* monoclinic ZrO2 [P21/c], vanadium (V, which isn't a vacancy) on Zr's site: G0W0 from r²SCAN + r²SCAN relaxation energies (remark: less sure for a partly filled d or f shell; the host's gap may be too narrow; not converged with the cell's size; not checked against measurements) ε(1+/0) − Ev 2.01 eV
* amorphous SiO2 with 4.1 OH per nm², band of the rock of CH3 bonded to C (mixed with the skeletal bend at N bonded to two C and Hf; skeletal bend at Hf bonded to three N and O; the 3rd highest in wavenumber of 3 such; one mode per cell) at the reacting site before the step O-H* + O-Hf(NEtMe)3* → (O)2Hf(NEtMe)2* + HNEtMe (earlier: Hf(NEtMe)4 binds at O-H and loses NEtMe as HNEtMe), 1.5 nm² cell: rev-vdW-DF2 (remark: not checked against measurements; one small patch, and a learned potential made the glass) absolute IR intensity A per cell (E-field perpendicular to the surface) 1.7 km/mol
* a-InZnO (In:Zn = 1:3), Zn atom (neighbours O at 1.86, 1.92 and 2.01 Å; nearest metal Zn at 2.91 Å; 2.82 Å from the defect) at interstitial H (charge +1; as a hydroxyl; nearest metals Zn at 2.3 Å, In at 2.7 Å, Zn at 2.7 Å, Zn at 2.8 Å and In at 2.8 Å): r²SCAN ΔSCF (remark: not checked against measurements; a learned potential made the glass; without the cell's charged background, about 0.2 eV higher per unit of positive charge) zinc 2p core-level binding energy minus its mean value in the film without defects 0.12 eV
* hexagonal titanium diboride (TiB2) [P6/mmm], vacancy-assisted copper migration, on Ti's site, paired with a vacancy of Ti: optB86b-vdW on r²SCAN geometries (remark: not checked against measurements; may not be converged with the cell's size) binding energy of the solute–vacancy pair (positive values mean binding) -0.12 eV